Simulation summary

## CdSnPbCl6 in P312
LDA (VWN) results
remark: doubtful: it includes the strain energy of another functional's geometry
energy of mixing from CdSn2Cl6 and CdPb2Cl6 in the P-31m structure: -0.205 meV/atom

## Ti<sub>3</sub>PbBa<sub>2</sub>O<sub>9</sub> in P3m1, trigonal
GGA-PBE results
mean electron mass: 1.95 m_e

## strontium hafnium oxide in Cmcm, orthorhombic
r2SCAN meta-GGA results
calculated widest gap near the Fermi level: 4.564 eV
calculated gap between filled and empty levels: 4.564 eV
experiment: SrHfO3 (cubic perovskite, Pm-3m): band gap 6.1 eV

## L10 NiCo(110) slab, 6.9 Å film
GGA-PBEsol results
net moment: 1.3 μB/atom